Simulation summary

Calculations on In4Al3GaP4As4 (space group P1) with r2SCAN+D3(BJ) (remark: doubtful: it includes the strain energy of another functional's geometry) yield a formation energy from the elements of -0.47 eV per atom.

With LDA, we obtain for Cl replacing S (ClS) (site 2 of 3) in Ga8Se5S3 (space group No. 1) (1 in 6) (remark: doubtful: it includes the strain energy of another functional's geometry) a ΔE_sub of 0.86 eV.

With PBE, we obtain for Cl substituting for O (next to 1 Ir and 2 Pt) in IrPtO4 (space group P-421m) (1 in 16) a near-Fermi-level density of states (DOS, window half-width ≈ 0.4 eV) of 0.594 states/eV per atom.

Experiment gives Co (fcc, Fm-3m) a work function of 5 eV. With PBE, we obtain for the (110) surface of Co (space group Fm-3m) (7.3 Å film) (remark: doubtful) a work function φ of 4.50 eV.

Calculations on a neutral vacancy on the Ge sublattice (VGe) (4-fold site) in LiSr2Ge3 (space group No. 58) (48-atom cell) with PBEsol yield a mean outward relaxation of the nearest neighbours around the defect of 0.025 Å and a largest atomic shift in the host crystal of 0.201 Å.

With PBE+D3(BJ), we obtain for an ultrathin sheet of monoclinic molybdenum(IV) telluride (2 layers) a ⟨dNN⟩ of 2.725 Å, an out-of-plane distance between the outermost atoms of 10.71 Å and an average layer-to-layer distance of 6.614 Å.

Calculations on an ultrathin sheet of WSSe (space group No. 8) (1 layer) with HSE06@PBE yield an ionisation energy of 5.52 eV.

Calculations on the (010) surface plane of calcium diantimonide (space group No. 11) (8.6 Å film) with PBE (remark: doubtful) yield a near-Fermi-level density of states (DOS, window half-width ≈ 0.2 eV) of 0.492 states/eV per atom.

With r2SCAN, we obtain for the (010) surface plane of Pt2SeTe3 (space group No. 8) (4.0 Å film) a near-Fermi-level density of states (DOS, window half-width ≈ 0.2 eV) of 0.632 states/eV per atom.

With PBE, we obtain for an ultrathin sheet of Sn4PbGe3Se8 a ⟨dNN⟩ of 2.658 Å, an out-of-plane distance between the outermost atoms of 2.880 Å, a lattice parameter a of 8.852 Å, a cell length b of 16.68 Å, an average nearest-neighbor distance around Ge (CN = 3) of 2.638 Å and an average nearest-neighbor distance around Pb (CN = 3) of 2.910 Å.

Calculations on Ir at a substitutional site (IrPd) in palladium (1 in 27) with SevenNet-l3i5 (machine-learned potential) yield a ΔE_sub of 0.46 eV.

Calculations on YTi2AlN4 (space group No. 111) with PET-MAD-S 1.6 (machine-learned potential) yield a formation energy from the elements of -1.51 eV per atom.

Calculations on an ultrathin sheet of lead(II) telluride with PBE0@PBE yield an ionisation energy of 5.03 eV.

Calculations on Pb replacing Al (PbAl) in lithium aluminum disulfide (space group No. 160) (1 in 7) with PBE (remark: doubtful: it includes the strain energy of another functional's geometry) yield a ΔE_sub of 2.22 eV.

With PBEsol, we obtain for B replacing Si (BSi) (site 2 of 2) in HfZrSi2O8 (space group No. 119) (1 in 8) a lattice parameter a of 6.586 Å, a lattice parameter c of 5.920 Å, a mean dopant–neighbour distance over the 4 closest atoms of 1.485 Å and a change in cell volume per atom of -1.262 %.

Calculations on a neutral native Ni interstitial (Ni_{i}) in Ni2PAs (space group No. 156) (36-atom cell, from the pure elements) with MACE-MPA-0 (machine-learned potential) yield an energy of formation of 0.37 eV.

With PBE, we obtain for ScBN2 (space group No. 31) (remark: doubtful) an average electronic part of the relative permittivity of 7.817.

With rVV10, we obtain for a sheet of molysite (FeCl3) (space group R-3) (2 layers) (remark: not the ground state) a cleavage energy Ecl of 0.26 J m⁻².

Calculations on the (100) surface plane of yttrium orthotantalate (space group No. 4) (15.3 Å film) with r2SCAN yield an electron affinity (EA) of 3.62 eV.

Calculations on N substituting for C (next to 6 Ta) in Ta4NbC5 (space group I4/mmm) (20% N) with PBE yield a lattice parameter a of 3.155 Å, a lattice parameter c of 22.42 Å, a mean dopant–neighbour distance over the 6 closest atoms of 2.246 Å and a change in cell volume per atom of -0.696 %.

With HSE06@PBE, we obtain for a sheet of ZrNBr an ionisation energy of 6.97 eV.

With PBE, we obtain for Sb substituting for Ge (3-fold site) in Ge2SiC3 (space group Cm) (1 in 12) a ΔE_sub of 2.04 eV.

With BLYP+D3, we obtain for normal spinel Zn2SnO4 (space group Fd-3m) a calculated largest energy gap near the Fermi level of 0.986 eV and a calculated HOMO-LUMO gap of 0.622 eV.

In experiments on InSb (cubic, F-43m), the electron affinity is 4.59 eV. With WC, we obtain for the (10-10) surface plane of wurtzite indium(III) antimonide (16.2 Å film) an electron affinity (EA) of 4.29 eV.